First-principles data

Q: What does DFT (PBEsol) give for Co2Cu3 in R-3m (-3% biaxial strain in the (0001) plane)?
A: The unit cell dimension a is 2.396 Å, the c-axis length is 31.68 Å, the volumetric mass density is 9.758 g/cc, the mean distance to the closest neighbouring atom is 2.396 Å, the minimum distance from Cu to its nearest neighbors is 2.396 Å and the distance from Cu to its farthest first-shell neighbor is 2.546 Å.

Task: estimate the DFT (PBEsol) result for TiCrAlC in P3m1, no. 156.
Answer: unit cell dimension a 2.916 Å, c-axis length 26.19 Å, volumetric mass density 4.781 g/cc, mean distance to the closest neighbouring atom 2.173 Å, minimum distance from Ti to its nearest neighbors 2.064 Å and distance from Ti to its farthest first-shell neighbor 2.068 Å

Q: What does DFT (PBE) give for Na₂O in Fm3̄m, no. 225 (-1.2% strain applied along the [111] axis)?
A: The unit cell dimension a is 5.584 Å, the volumetric mass density is 2.365 g/cc, the mean distance to the closest neighbouring atom is 2.396 Å, the minimum distance from Na to its nearest neighbors is 2.396 Å, the distance from Na to its farthest first-shell neighbor is 2.425 Å and the mean ε_trans is 0.336 %.
As measured, unstrained Na2O (Fm-3m) has a density of 2.36 g/cm³. As measured, unstrained Na2O (fluorite, Fm-3m) has a = 5.55 Å (X-ray diffraction).

Task: estimate the DFT (PBE) result for ordered Ga₀.₅Al₀.₅ in P3̄m1, no. 164 (+1.2% equibiaxial strain in (0001)).
Answer: unit cell dimension a 2.954 Å, c-axis length 14.29 Å, volumetric mass density 4.459 g/cc, mean distance to the closest neighbouring atom 2.891 Å, minimum distance from Al to its nearest neighbors 2.856 Å and distance from Al to its farthest first-shell neighbor 2.954 Å

Q: What does DFT (PBE) give for Hf2NbTi2C5 in R3m (+0.75% biaxial strain in the (0001) plane)?
A: The unit cell dimension a is 3.207 Å, the c-axis length is 38.66 Å, the volumetric mass density is 8.764 g/cc, the mean distance to the closest neighbouring atom is 2.238 Å, the minimum distance from C to its nearest neighbors is 2.213 Å and the distance from C to its farthest first-shell neighbor is 2.313 Å.

Q: What does DFT (PBE) give for Cu₂InGaS₄ in I4̄, no. 82 (-1.5% equibiaxial strain in (001))?
A: The unit cell dimension a is 5.389 Å, the c-axis length is 11.15 Å, the volumetric mass density is 4.510 g/cc, the mean distance to the closest neighbouring atom is 2.337 Å, the minimum distance from Cu to its nearest neighbors is 2.311 Å and the distance from Cu to its farthest first-shell neighbor is 2.320 Å.

Q: What does PBE+D3(BJ) give for InGa₃Te₂Se₂ in P3m1, no. 156?
A: The unit cell dimension a is 3.998 Å, the c-axis length is 16.38 Å, the volumetric mass density is 5.399 g/cc, the mean distance to the closest neighbouring atom is 2.580 Å, the minimum distance from Ga to its nearest neighbors is 2.446 Å and the distance from Ga to its farthest first-shell neighbor is 2.660 Å.

Q: What does DFT (PBEsol) give for Co₁₀Pd₅Ni in Pm, no. 6?
A: The unit cell dimension a is 4.441 Å, the b is 5.193 Å, the c-axis length is 8.244 Å, the volumetric mass density is 10.31 g/cc, the mean distance to the closest neighbouring atom is 2.453 Å and the angle β between the conventional lattice vectors a and c is 90.03 deg.

Task: estimate the DFT (PBEsol) result for Ag2CuIn in P3m1 (-1.5% biaxial strain in the (0001) plane).
Answer: unit cell dimension a 2.931 Å, c-axis length 17.96 Å, volumetric mass density 9.796 g/cc, mean distance to the closest neighbouring atom 2.735 Å, minimum distance from Cu to its nearest neighbors 2.478 Å and distance from Cu to its farthest first-shell neighbor 2.931 Å

Q: What does DFT (PBEsol) give for NbCo in Pm3̄m, no. 221 (-0.5% strain applied along the [111] axis)?
A: The unit cell dimension a is 3.033 Å, the volumetric mass density is 9.033 g/cc, the mean distance to the closest neighbouring atom is 2.615 Å, the minimum distance from Nb to its nearest neighbors is 2.615 Å, the distance from Nb to its farthest first-shell neighbor is 2.631 Å and the mean ε_trans is 0.191 %.

Task: estimate the DFT (PBE) result for Mn₃Fe₃GaSi in R3m, no. 160 (+1.5% strain applied along the [0001] axis) (remark: doubtful).
Answer: unit cell dimension a 4.015 Å, c-axis length 20.17 Å, volumetric mass density 7.610 g/cc, mean distance to the closest neighbouring atom 2.427 Å, minimum distance from Fe to its nearest neighbors 2.399 Å and distance from Fe to its farthest first-shell neighbor 2.893 Å

Task: estimate the DFT (r2SCAN) result for ordered Hf₀.₁₂₅Ti₀.₈₇₅Si in Fmmm, no. 69 (+3% equibiaxial strain in (100)).
Answer: unit cell dimension a 7.166 Å, b 8.776 Å, c-axis length 15.59 Å, volumetric mass density 5.000 g/cc, mean distance to the closest neighbouring atom 2.630 Å and minimum distance from Ti to its nearest neighbors 2.594 Å

Q: What does DFT (PBEsol) give for MnPtTe2 in Imm2 (+3.6% biaxial strain in the (001) plane)?
A: The unit cell dimension a is 4.258 Å, the b is 11.36 Å, the c-axis length is 7.201 Å, the volumetric mass density is 9.636 g/cc, the mean distance to the closest neighbouring atom is 2.771 Å and the minimum distance from Mn to its nearest neighbors is 2.766 Å.

Q: What does DFT (PBEsol) give for Mg4GeSiO8 in P3m1 (-0.8% uniaxial strain along [0001])?
A: The unit cell dimension a is 5.981 Å, the c-axis length is 4.832 Å, the volumetric mass density is 3.615 g/cc, the mean distance to the closest neighbouring atom is 1.806 Å, the minimum distance from Ge to its nearest neighbors is 1.725 Å and the distance from Ge to its farthest first-shell neighbor is 1.788 Å.

Q: What does DFT (PBEsol) give for ordered W₀.₅Mo₀.₅Si₂ in P2, no. 3 (+3% strain applied along the [100] axis)?
A: The unit cell dimension a is 4.712 Å, the b is 6.534 Å, the c-axis length is 7.913 Å, the volumetric mass density is 8.019 g/cc, the mean distance to the closest neighbouring atom is 2.547 Å and the minimum distance from Si to its nearest neighbors is 2.538 Å.

Task: estimate the PBE+U result for Sr4CuNiO6 in Cmcm.
Answer: unit cell dimension a 12.58 Å, b 5.374 Å and c-axis length 10.73 Å